NbRuRhAu (space group Pmmm)
functional: r²SCAN
gold electric field gradient (V$_{zz}$): 3.20 ×10²¹ V/m²
η$_Q$(Au): 0.66

tetragonal HfZrAuIn (space group P4mm, No. 99), 197Au Mössbauer parameters
functional: r²SCAN
quadrupole splitting (QS) at the Au site: -2.15 mm/s
gold electric field gradient (V$_{zz}$): -20.3 ×10²¹ V/m²
η$_Q$(Au): 0.00

triclinic PtSi$_3$P$_2$ (space group P1, No. 1)
functional: r²SCAN
rms displacement of Pt along the a axis at 298 K: 0.056 angstrom
u$_{rms}$(Pt) along b at 298 K: 0.056 angstrom
Pt c-axis RMS displacement at 298 K: 0.056 angstrom
rms displacement of Si along the a axis at 298 K: 0.067 angstrom
u$_{rms}$(Si) along b at 298 K: 0.065 angstrom
Si c-axis RMS displacement at 298 K: 0.067 angstrom

orthorhombic NbMn$_2$B$_4$ (space group Immm, No. 71)
functional: r2SCAN + spin-orbit coupling
m$_L$(Nb) with spins along the a direction: -0.011 μB
m$_L$(Mn) with spins along the a direction: 0.022 μB
orbital moment μ$_L$ of Nb for b-axis magnetisation: -0.010 μB
orbital moment μ$_L$ of Mn for b-axis magnetisation: 0.026 μB

TiO$_2$-II (space group Pbcn, No. 60), O$_\text{i}$
functional: r2SCAN with HSE06 band edges
ε(+2/+1) − E$_v$: 1.23 eV
E$_c$ − ε(+2/+1): 2.97 eV
ε(+1/0) − E$_v$: 1.25 eV
E$_c$ − ε(+1/0): 2.94 eV

triclinic Hf$_7$TiO$_{16}$ (space group P1, No. 1), Nb$_\text{Hf}$, Wyckoff 1a (0.48, 0.48, 0.5), at the chemical potential limit that most favors the defect
functional: r2SCAN with HSE06 band edges
remark: further charges may be stable
defect formation energy ΔH$_D$,q (q = +1, E$_F$ = E$_V$): -3.39 eV
defect formation energy ΔH$_D$,q (q = 0, E$_F$ = E$_V$): 0.56 eV

wolframite-type ScNbO$_4$, Nb$_\text{Sc}$, in the growth regime where the defect forms most readily
functional: r2SCAN with HSE06 band edges
defect formation energy ΔH$_D$,q (q = +2, E$_F$ = E$_V$): -7.53 eV
defect formation energy ΔH$_D$,q (q = +1, E$_F$ = E$_V$): -3.56 eV
defect formation energy ΔH$_D$,q (q = 0, E$_F$ = E$_V$): 0.76 eV
defect formation energy ΔH$_D$,q (q = -1, E$_F$ = E$_V$): 5.47 eV
defect formation energy ΔH$_D$,q (q = -2, E$_F$ = E$_V$): 10.77 eV

orthorhombic Sr$_2$SnS$_3$F$_2$ (space group Pnma, No. 62), valence-band holes
functional: HSE06 + spin-orbit coupling
highest power factor normalised by the relaxation time at 300 K: 8.2 ×10¹⁰ W/(m K² s)
highest power factor normalised by the relaxation time at 600 K: 20 ×10¹⁰ W/(m K² s)
highest power factor normalised by the relaxation time at 900 K: 27 ×10¹⁰ W/(m K² s)

orthorhombic Ni$_2$IrSi (space group Fmmm, No. 69), 193Ir Mössbauer parameters
functional: r²SCAN
quadrupole splitting (QS) at the Ir site: -1.28 mm/s
iridium electric field gradient (V$_{zz}$): -7.92 ×10²¹ V/m²
η$_Q$(Ir): 0.56

NiPd2Pt6 (space group C2/m)
functional: r2SCAN + spin-orbit coupling
magnetic anisotropy energy density: 0.070 MJ/m³
magnetocrystalline anisotropy (MCA): 0.058 meV per magnetic atom

monoclinic NaVO$_2$F$_2$ (space group P2$_1$, No. 4)
functional: r²SCAN
vibrational entropy S$_{vib}$ at T = 50 K: 9.6 J/(mol K)

orthorhombic MgZnSnO$_4$ (space group Imma, No. 74), valence-band holes
functional: HSE06 + spin-orbit coupling
highest power factor normalised by the relaxation time at 300 K: 25 ×10¹⁰ W/(m K² s)
highest power factor normalised by the relaxation time at 600 K: 46 ×10¹⁰ W/(m K² s)
highest power factor normalised by the relaxation time at 900 K: 54 ×10¹⁰ W/(m K² s)

tetragonal MnCo (space group P4/nmm, No. 129)
functional: r²SCAN
magnetic moment: 0.00 μ_B/atom

cubic Ra$_2$CeIrO$_6$ (space group Fm$\bar{3}$m, No. 225)
functional: r²SCAN
magnitude of m$_s$(Ir) with SOC: 0.09 μB
total m$_s$ (with SOC): 0.21 μB per formula unit

AcMn2O6 (space group P-31m)
functional: HSE06
maximum magnitude of the atomic-sphere moment μ(Mn): 2.63 μB
maximum magnitude of the atomic-sphere moment μ(O): 0.41 μB

rhombohedral Ba$_3$(PO$_4$)$_2$ (space group R$\bar{3}$m, No. 166), Y$_\text{Ba}$, Wyckoff 3a (0, 0, 0), at the chemical potential limit that most favors the defect
functional: r2SCAN with HSE06 band edges
defect formation energy ΔH$_D$,q (q = +1, E$_F$ = E$_V$): -2.47 eV
defect formation energy ΔH$_D$,q (q = 0, E$_F$ = E$_V$): 3.37 eV
defect formation energy ΔH$_D$,q (q = -1, E$_F$ = E$_V$): 9.24 eV
defect formation energy ΔH$_D$,q (q = -2, E$_F$ = E$_V$): 15.38 eV
defect formation energy ΔH$_D$,q (q = -3, E$_F$ = E$_V$): 21.06 eV

monoclinic Ag$_2$HgHF$_6$ (space group Pc, No. 7)
functional: r²SCAN
total m$_s$ (with SOC): 0.98 μB per formula unit

rhombohedral FeAlF$_6$ (space group R$\bar{3}$, No. 148)
functional: r2SCAN + spin-orbit coupling
Fe orbital magnetic moment (spin quantization axis along c): 0.010 μB
m$_L$(Fe) with spins along the a direction: 0.011 μB

Co(0001) coating on AlPO$_4$(10$\bar{1}$2)
functional: r2SCAN+rVV10
remark: this method failed a lab check: a work of adhesion's change between two substrates
work of separation (WoS): 0.72 J/m^2
W$_{adh}$ (upper limit 2 × metal surface energy): 0.72 J/m^2
wetting angle θ: 136 degrees

tetragonal HfSnO$_4$ (space group I$\bar{4}$m2, No. 119)
functional: r²SCAN
Kurtz–Perry effective second-harmonic generation coefficient d$_{KP}$: 0.10 pm/V
largest nonlinear optical coefficient d with fundamental and second harmonic polarised in the same direction: 0.13 pm/V
Miller's delta: 0.004 pm/V

BaNi2S4 (space group P21/m)
functional: HSE06 + spin-orbit coupling
S$_{undoped}$(900 K) with DOS scattering: -664 μV/K

monoclinic Sr$_2$PdPt$_2$ (space group C2/c, No. 15)
functional: r²SCAN
platinum electric field gradient (V$_{zz}$): 27.1 ×10²¹ V/m²
η$_Q$(Pt): 0.84

ZrRuIrSn (space group I-4m2), 193Ir Mössbauer spectrum
functional: r²SCAN
quadrupole splitting (QS) at the Ir site: 1.25 mm/s
iridium electric field gradient (V$_{zz}$): 8.08 ×10²¹ V/m²
η$_Q$(Ir): 0.00

Ra2NiN2 (space group I4/mmm)
functional: r²SCAN
AFM–PM transition temperature T$_N$: 68 K

rhombohedral TiP$_2$S$_6$ (space group R3, No. 146)
functional: r2SCAN+rVV10 and r2SCAN
conduction-band polaron mass: 3.6 m₀
polaron effective mass m$_p$* (holes): 1.9 m₀

tetragonal SrPdPtGe$_2$ (space group I$\bar{4}$m2, No. 119)
functional: r²SCAN
platinum electric field gradient (V$_{zz}$): 1.77 ×10²¹ V/m²
η$_Q$(Pt): 0.00

monoclinic Pd(SO$_4$)$_2$ (space group C2/m, No. 12), T = 600 K
functional: r2SCAN+rVV10
percentage contribution of four-phonon processes to the scattering of heat-carrying phonons: 18
percentage contribution of tunneling to thermal conductivity: 9

tetragonal Ca$_2$AuZn$_4$Si$_3$ (space group P$\bar{4}$m2, No. 115), 197Au Mössbauer parameters
functional: r²SCAN
quadrupole splitting (QS) at the Au site: -1.54 mm/s
gold electric field gradient (V$_{zz}$): -14.5 ×10²¹ V/m²
η$_Q$(Au): 0.00